DFT results

Q: What does r²SCAN give for an O atom (bonded to 3 In; 3.18 Å from the defect) at an O vacancy holding one H (charge +1; as H on metal; the missing O was bonded to 1 In, 1 Ga and 1 Zn; nearest metals Ga at 1.8 Å, Zn at 2.0 Å, In at 2.2 Å, In at 3.3 Å and In at 3.7 Å) in amorphous In-Ga-Zn oxide (In:Ga:Zn = 10:1:1) (remark: not checked against measurements; a learned potential made the glass; the structure isn't a minimum in HSE06; without the cell's charged background, about 0.2 eV higher per unit of positive charge; with the core hole its sign may differ)?
A: The initial-state O 1s binding-energy shift (relative to its element's mean in the defect-free film) is -0.60 eV and the initial-state O 1s binding-energy shift (relative to the same atom without the defect) is 0.20 eV.

Task: estimate the HSE06 on r2SCAN geometries result for an O atom (bonded to 1 Ga and 2 Zn; to 1 Ga and 3 Zn without the defect; 3.02 Å from the defect) at an O vacancy holding one H (charge +1; as H on metal; the missing O was bonded to 4 Zn; nearest metals Zn at 2.0 Å, Zn at 2.0 Å, Zn at 2.9 Å, Zn at 2.9 Å and Zn at 3.3 Å) in non-crystalline In–Ga–Zn oxide with [In]:[Ga]:[Zn] = 1:3:6 (remark: such values missed their lab check; a learned potential made the glass).
Answer: quadrupole coupling C_Q of ¹⁷O 3.59 MHz

Q: What does DD-RSH-CAM give for Hf on Al's site in luzonite Ga3AlAs4 (space group P-43m) (an ordered alloy) (remark: this method missed its lab check on levels)?
A: The zero phonon line (hole capture at charge 0) is 1.44 eV, the relaxation energy (hole capture at charge 0) is 0.08 eV, the emission peak if radiative (hole capture at charge 0) is 1.36 eV and the emission width at 300 K (hole capture at charge 0) is 0.15 eV.

Q: What does r2SCAN+rVV10 give for the ligand transfer Cl* + Hdmae → dmae* + HCl (dmae = 2-dimethylaminoethoxide), which hands dmae to a top Cu atom (originally bonded to 3 Cl) on CuCl(110) (1.60 nm² cell) (remark: the product has a lower form; the whole slab distorted, so it may not be the real surface)?
A: The zero-point correction to the reaction energy (from the separated reactants to the separated products) is -0.16 eV.

Task: estimate the HSE06 ΔSCF on r2SCAN+rVV10 geometries result for a surface Al atom (bonded to 3 O, and to N of the adsorbate; 2.2 Å below the adsorbate-free surface's top heavy atom) beside the adsorbed product of the step O-H* + SiH(NMe2)3 → O-SiH(NMe2)2* + HNMe2 on chlorinated alpha-Al2O3 (0001) with 5.1 terminal Cl per nm² plus 5.1 bridging OH per nm² (coverage 0.73 × 10¹⁴ cm⁻²) (remark: its lab check passed, but had no case like this; the product may have lower forms).
Answer: core-level Al 2p3/2 binding-energy shift (relative to the substrate's own line) -0.02 eV

Task: estimate the HSE06 on r2SCAN geometries result for an O atom (bonded to 2 Ga and 2 Zn; to 1 Ga and 2 Zn without the defect; 1.99 Å from the defect) at an O vacancy holding two H (charge +2; as one H on metal and a hydroxyl; the missing O was bonded to 2 Ga and 1 Zn; nearest metals Ga at 1.5 Å, Zn at 2.4 Å, Ga at 2.5 Å, Zn at 3.1 Å and Zn at 3.3 Å) in amorphous ternary oxide containing gallium and zinc in a mole ratio of 1 to 1 (remark: such values missed their lab check; a learned potential made the glass).
Answer: quadrupole coupling C_Q of ¹⁷O -1.93 MHz

Q: What does DD-PBE0 on HSE06 geometries give for P on Si's site next to Y on Hf's site in HfSiO4 (space group I41/amd) (charge +1, spin 1/2, about Cs symmetry, nucleus: O with 1 Si at 1.63 Å and 2 Hf at 2.13 to 2.26 Å, 2.7 Å from the atom with the most spin, mean of 2 alike)?
A: The isotropic ¹⁷O hyperfine coupling a is -5.15 MHz, the axial ¹⁷O hyperfine coupling b (A∥ = a + 2b) is -6.84 MHz, the quadrupole coupling eQVzz/h of ¹⁷O is -2.55 MHz and the net spin on the atom (in its Voronoi cell) is 0.037 electrons.

Task: estimate the RPBE + harmonic transition-state theory on rescaled rev-vdW-DF2 geometries and vibrations result for outdiffusion of atomic nitrogen at the nickel/silicon-terminated NiSi(010) surface (axes b < a < c, weakest-bound atom of a 5.2 N atoms/nm² adlayer (3 per cell), rest left on the surface, from its most stable site within 2.15 Å below the surface to its most stable surface site) (remark: not checked against measurements).
Answer: log10 of the rate constant in s⁻¹ (200 °C) 11.6, log10 of the rate constant in s⁻¹ (300 °C) 11.9 and log10 of the rate constant in s⁻¹ (400 °C) 12.1

Q: What does HSE give for interstitial As in cubic yttrium(III) oxide (space group Ia-3, cubic) (lowest-energy state along the hop path) (remark: not checked against measurements)?
A: The relaxation volume (charge +3, Fermi level at the valence band top) is 12.9 Å³ and the relaxation volume (charge +3, Fermi level at the conduction band bottom) is 26.8 Å³.

Task: estimate the r²SCAN result for a Ga atom (bonded to 4 O; 3.91 Å from the defect) at interstitial H (charge -1; as a hydroxyl; nearest metals Ga at 2.4 Å, Zn at 2.4 Å, Zn at 2.5 Å, Ga at 3.0 Å and Ga at 3.4 Å) in amorphous ternary oxide containing gallium and zinc in a mole ratio of 2 to 1 (remark: such values missed their lab check; a learned potential made the glass; metals trap two of the electrons; includes a lasting rearrangement of the glass).
Answer: quadrupole coupling C_Q of ⁷¹Ga -13.5 MHz and field-gradient asymmetry η 0.85

Q: What does r2SCAN+rVV10 give for the etch step (*O)3SiCl + Cl2(g) → (*O)2SiCl2 + *OCl (Cl2 breaking the Si-O back bond) on low-cristobalite SiO2(101) surface with 4.9 Cl per 100 Å² (1.63 nm² supercell) (remark: this method missed its lab check on barriers; a lower path may exist)?
A: The activation barrier (from the adsorbed state) is 2.99 eV, the transition-state energy (relative to the separated reactants) is 2.72 eV, the reverse barrier is 0.63 eV and the overall barrier (largest rise from any state to a later one) is 2.99 eV.

Task: estimate the HSE06 ΔSCF on r2SCAN geometries result for Be on C's site next to O on C's site in C (space group Fd-3m) (charge 0, atom: Be with 3 C at 1.63 Å and 1 O at 1.68 Å, part of the defect) (remark: such values missed their lab check, which had only other elements; one k-point can split like atoms by about 0.3 eV).
Answer: core-level Be 1s binding-energy shift (relative to Be on C's site at charge -2) 3.57 eV

Task: estimate the HSE result for the vacancy–Zr complex (v(Ga)–Zr(Ga)) in beta-gallia (space group C2/m, monoclinic) (on the 4-fold O-coordinated Ga site (mean Ga–O 1.84 Å) and the 6-fold O-coordinated Ga site (mean Ga–O 2.00 Å), magnetic moment 1 μB in the -1 charge state and 0 μB in the -2 state, metastable configuration for charges -1 and -2) (remark: one charge is never the lowest (negative U); the host also self-traps holes; such energies were too low in their lab check).
Answer: vertical emission energy if radiative (hole capture at charge -2) 0.87 eV and vertical photoionization energy (hole release from charge -1) 3.39 eV

Task: estimate the r2SCAN-D4//ωB97X-D3(BJ) result for the gas-phase oxygen transfer Cu(acac) + N2O → CuO(acac) + N2 (acac: acetylacetonate) (remark: the same calculation in ωB97M-V missed its lab check on activation energies; a far lower saddle may exist).
Answer: transition-state enthalpy at 298 K (relative to the separated reactants, triplet path, step 1 of 2) 64.9 kJ/mol

Q: What does r²SCAN give for Pt at the Zn position in zincite (zinc(II) oxide) (neutral off-site Pt, 2 unpaired electrons)?
A: The displacement of Pt from the lattice site is 0.53 Å.

Q: What does ωB97X-D3(BJ) give for the transition state of the gas-phase silylation Mo(CH2CHCH2)Cp(CO)2 + SiHCl3 → Mo(SiCl3)Cp(CO)2 + CH3CHCH2 (S = 0 pathway)?
A: The H-C distance (forming bond) is 1.66 Å and the H-C Mayer bond order (forming bond) is 0.23.